First-principles data

monoclinic Y2NiS5 [P2_1/m, no. 11] by r2SCAN+rVV10 -> theoretical density 4.30 g/cc, crystal binding energy relative to isolated atoms 5.12 eV/atom
trigonal SnIrTeSe6 [P312, no. 149] by r2SCAN+rVV10 -> theoretical density 6.88 g/cc, signed distance to the hull of all other phases (positive above) 7 meV per atom, crystal binding energy relative to isolated atoms 3.60 eV/atom, N(EF) 0.44 per eV per atom
Ca2CoFe2N3 [Immm] by r²SCAN -> theoretical density 4.69 g/cc, signed distance to the hull of all other phases (positive above) 206 meV per atom, crystal binding energy relative to isolated atoms 4.53 eV/atom, N(EF) 0.07 per eV per atom
CaCl2-type PtO2 by r²SCAN -> theoretical density 11.73 g/cc, crystal binding energy relative to isolated atoms 4.41 eV/atom [measured: PtO2 (P-3m1): density = 10.2 g/cm³]
monoclinic Sr4TaP [P2_1/m, no. 11] by r²SCAN -> theoretical density 3.75 g/cc, signed distance to the hull of all other phases (positive above) 66 meV per atom, crystal binding energy relative to isolated atoms 3.55 eV/atom, N(EF) 0.37 per eV per atom
pyrochlore Cd2Sb2O7 by r²SCAN -> theoretical density 7.04 g/cc, signed distance to the hull of all other phases (positive above) -55 meV per atom, crystal binding energy relative to isolated atoms 3.98 eV/atom
trigonal CoHfSnO6 [P321, no. 150] by r2SCAN+U+rVV10 -> theoretical density 7.64 g/cc, signed distance to the hull of all other phases (positive above) 95 meV per atom
tetragonal InMoO [P-42_1m, no. 113] by r²SCAN -> theoretical density 7.17 g/cc, signed distance to the hull of all other phases (positive above) 173 meV per atom, crystal binding energy relative to isolated atoms 4.53 eV/atom, N(EF) 0.33 per eV per atom
monoclinic Zr5O3 [P2_1, no. 4] by r²SCAN -> theoretical density 6.90 g/cc, signed distance to the hull of all other phases (positive above) 14 meV per atom, crystal binding energy relative to isolated atoms 6.82 eV/atom, N(EF) 0.22 per eV per atom
hexagonal AcZr5Ga3 [P6/mmm, no. 191] by r²SCAN -> theoretical density 7.39 g/cc, signed distance to the hull of all other phases (positive above) 337 meV per atom, crystal binding energy relative to isolated atoms 4.69 eV/atom, N(EF) 0.64 per eV per atom
triclinic PtSc2S4 [P-1, no. 2] by r2SCAN+rVV10 -> theoretical density 4.83 g/cc, signed distance to the hull of all other phases (positive above) 63 meV per atom, crystal binding energy relative to isolated atoms 5.50 eV/atom
monoclinic VGaSi2 [C2, no. 5] by r²SCAN -> theoretical density 5.09 g/cc, signed distance to the hull of all other phases (positive above) 165 meV per atom, crystal binding energy relative to isolated atoms 4.40 eV/atom, N(EF) 0.36 per eV per atom